DFT results

crystal & symmetry & system & functional & result \\
\hline
tetragonal (NH$_{4}$)$_{4}$NbW$_{3}$O$_{12}$(112) slab & No. 119 & - & r²SCAN & work function 2.8 eV \\
Na2Zn9Al8 & R-3m & - & r2SCAN, from the optical spectrum & ω$_{p}$,intra 4.81 eV \\
monoclinic Ba$_{3}$Sr$_{2}$Ge$_{2}$N$_{6}$ & No. 12 & - & HSE & cell volume per atom 19 A^3/atom \\
triclinic Na$_{2}$Pt$_{3}$Sb$_{2}$O$_{12}$ & No. 2 & - & r2SCAN+rVV10 & ρ 7.54 g/cc; energy relative to the most stable decomposition products 64 meV atom⁻¹; atomization energy per atom 4.40 eV atom⁻¹ \\
rutile-type tantalum dioxide & - & - & r2SCAN+rVV10 & formation energy from the elements -2.9 eV atom⁻¹ \\
orthorhombic zinc monoarsenide & - & temperature: 900, bands: hse06, carriers: holes, doping: 19 & phonons at Γ and the response to a field (r2SCAN) & static dielectric constant used in AMSET 23.0; effective polar phonon energy 20 meV \\
hexagonal TiTa$_{4}$N$_{6}$ & No. 182 & gap: HSE06, wavelength: 248, period: 100, width: 30, height: 150 & Meep, on PBEsol & polarization extinction ratio (PER) of the wire grid at 248 nm 46.1 dB; WGP transmission T (λ = 248 nm) 40 % \\
Sr2PbTiO6 & P21/c & - & HSE & calculated minimum direct energy gap 2.18 eV \\
monoclinic RbGaS$_{2}$ & No. 15 & - & r²SCAN & ρ 3.43 g/cc; energy relative to the most stable decomposition products -78 meV atom⁻¹; atomization energy per atom 3.62 eV atom⁻¹ \\
NdB2C2 & P4/mbm & - & r²SCAN & formation energy from the elements -0.5 eV atom⁻¹ \\
tetragonal Sr$_{2}$Mn$_{2}$BiSbH$_{2}$ & No. 99 & - & r²SCAN & integrated intensity of the strongest infrared band 5879 km/mol per formula unit; total integrated infrared absorption intensity per unit volume 64.84 km/mol per Å³; relative contribution of the strongest band to the total infrared intensity 51 %; highest Γ-point phonon frequency without LO–TO splitting 847 cm^-1 \\
tetragonal Ca$_{5}$Ga$_{2}$O$_{3}$N$_{2}$ & No. 139 & - & r²SCAN & ρ 3.90 g/cc; energy relative to the most stable decomposition products 13 meV atom⁻¹; atomization energy per atom 4.88 eV atom⁻¹; DOS at E$_{F}$ 0.07 per eV per atom \\
monoclinic ordered Cd$_{0.5}$Zn$_{0.5}$Sb$_{2}$ & No. 14 & - & r2SCAN+rVV10 & cell volume per atom 33 A^3/atom \\
rhombohedral NiAu$_{2}$O$_{4}$ & No. 166 & temperature: 300, grain: 50 & Boltzmann equation in PET-OMat, on a structure that the potential relaxed and DFT didn't & average lattice thermal conductivity at room temperature for a grain size of 50 nm (BTE, machine-learning potential) 2.50 W m⁻¹ K⁻¹ \\
tetragonal MnNiAl$_{2}$ & No. 123 & - & GGA-PBEsol & mean linear thermal expansion coefficient at room temperature (full QHA, PBEsol) 10.9 ppm/°C; PBEsol share of the thermal expansion from γ > 0 modes offset by γ < 0 modes at room temperature 0.00 % \\
monoclinic Cs$_{2}$RbAsTe$_{3}$(11$\bar{3}$) slab & No. 15 & - & r2SCAN+rVV10 & surface energy per unit area 0.3 J/m2 \\